SmNi2Si2 (100) (space group I4/mmm, no. 139), film thickness 7.9 Å; DFT (PBEsol); work function: 3.90 eV
Ba2In (100) (space group Pnma, no. 62), film thickness 7.8 Å; r2SCAN meta-GGA; work function: 2.22 eV
YScAgCu (110) (space group P4mm, no. 99), film thickness 11.9 Å; r²SCAN+SOC; work function: 3.39 eV
Ta7V6 (10-11) (space group R-3m, no. 166), film thickness 8.6 Å; HSE12; work function: 4.10 eV
hexagonal PdTe (10-10), film thickness 10.8 Å; DFT (PBEsol); work function: 4.76 eV
CsPo (11-20) (space group P63/mmc, no. 194), film thickness 12.4 Å; TASK (remark: doubtful); work function: 2.67 eV
La2ZnSi (space group P21/m), (010) surface, 10.3 Å film; DFT (PBEsol); work function: 2.91 eV
V2GaC (11-20) (space group R3m, no. 160), film thickness 5.8 Å; TM; work function: 3.75 eV